Calculations on plasma-free ALD of Rh metal on Rh(100) with [RhCl(PF3)2]2 and SiH4 (doses: 10 Pa for 2 s then 100 Pa for 10 s, with 5 s purges) with a mean-field microkinetic model on r2SCAN+rVV10//rev-vdW-DF2 (worse than guessing on published processes) (remark: this model missed its lab check; some by-products' volatility is assumed; unlimited, CVD-like growth from an endless supply of gas, with solid RhSi favoured; growth counts as unlimited only by its amount, and may be saturated) yield a net Rh loading per cycle at T = 100 °C of 33 atoms/nm².